Task: estimate the SevenNet-0 (machine-learned potential) result for mercury(II) phosphide (space group Pn3̄m).
Answer: formation energy per atom 0.45 eV per atom

Task: estimate the SevenNet-l3i5+D3(BJ) (machine-learned potential) result for NaAlS2 (space group I41/amd) (remark: without LO-TO splitting).
Answer: highest-frequency Γ mode without LO–TO splitting 489 cm-1

Task: estimate the PET-OMat-S (machine-learned potential) result for SnNbH₄ (space group R3̄m).
Answer: volume 9.1 Å^3/atom

Q: What does PBEsol give for rutile-type zirconia (space group P4₂/mnm) (same cell size and shape as SnO₂) (remark: without LO-TO splitting)?
A: The highest-frequency Γ mode without LO–TO splitting is 771 cm-1.
In experiments on unstrained ZrO2 (monoclinic, P21/c), the highest zone-centre phonon is 757 cm⁻¹ (highest Raman-active mode, Raman spectroscopy).

Task: estimate the LDA result for hcp V (space group P63/mmc) (remark: without LO-TO splitting).
Answer: highest-frequency Γ mode without LO–TO splitting 341 cm-1

Q: What does PBEsol give for Zn8S7Se (space group P3m1)?
A: The volume is 19.6 Å^3/atom.

Q: What does PBEsol give for ordered Hf₀.₅Zr₀.₅GeO₄ (space group I4̄m2) (biaxially strained by -4.5% in the (001) plane)?
A: The a is 6.377 Å, the unit-cell edge length c is 6.470 Å, the volumetric mass density is 6.853 g cm⁻³, the nearest-neighbor distance averaged over all atoms is 1.781 Å, the shortest Ge–X distance (X in the first shell) is 1.732 Å and the d_max from Ge to its first coordination shell is 1.733 Å.

Task: estimate the PBEsol result for Mg₃Se₂Te (space group P3m1).
Answer: calculated minimum direct band gap 1.581 eV

Task: estimate the SevenNet-l3i5 (machine-learned potential) result for Co₄Al₃Si (space group R3).
Answer: volume 11.9 Å^3/atom

Q: What does vdW-DF-cx give for rhombohedral perovskite rubidium germanium iodide ((101̄0)-plane biaxial strain: +3%, cell clamped out of plane) (remark: doubtful: the k-mesh, or the interpolation on it, may be too coarse)?
A: The hole effective mass (harmonic mean over directions) is 0.126 m_e and the elastic strain energy is 7.251 meV per atom.

Q: What does PET-MAD-S 1.6 (machine-learned potential) give for SrZnF₄ (space group Cmc2₁)?
A: The compression modulus is 72 GPa.

Task: estimate the MACE-MPA-0 (machine-learned potential) result for ordered In₀.₅Ga₁.₅O₃ (space group Cm).
Answer: formation energy per atom -1.87 eV per atom

Q: What does PBE give for RuTiO₄ (space group Cmmm)?
A: The volumetric mass density is 5.463 g cm⁻³, the nearest-neighbor distance averaged over all atoms is 1.971 Å, the a is 6.546 Å, the lattice parameter b is 6.661 Å, the unit-cell edge length c is 2.969 Å and the ⟨dNN⟩ (Ru site, 6-fold coordination) is 1.992 Å.

Task: estimate the LDA result for BaMnSb₂ (space group I4/mmm) (remark: not the ground state).
Answer: magnetic moment 0.98 μ_B/atom

Q: What does HSE06@PBE give for Ga₅AlN₆ (space group Cm) (biaxially strained by -2.4% in the (001) plane)?
A: The calculated energy gap is 3.73 eV.

Task: estimate the PBEsol result for rutile nickel fluoride (space group P4₂/mnm) (biaxially strained by -1.6% in the (001) plane).
Answer: magnetic moment 0.00 μ_B/atom